Calculated properties

With r2SCAN+rVV10, we obtain for K₂AuIBr₄ (#12) (remark: doubtful: it includes the strain energy of another functional's geometry) an energy of mixing ΔE_mix (reference states: K₂AuI₅ and K₂AuBr₅, both in space group C2/m) of 3.687 meV atom⁻¹.